Calculated properties

LAK on r2SCAN geometries gives an In atom (bonded to 6 O; 3.77 Å from the defect) at an O vacancy (charge 0; the missing O was bonded to 2 In, 1 Ga and 1 Zn; nearest metals Zn at 1.4 Å, In at 1.8 Å, In at 2.3 Å, Ga at 2.7 Å and Ga at 3.8 Å) in amorphous mixed oxide of indium, gallium and zinc in the atomic proportions 2:3:1 (remark: such values missed their lab check, which had only other elements; a learned potential made the glass) a ¹¹⁵In quadrupolar coupling constant C_Q of 165 MHz.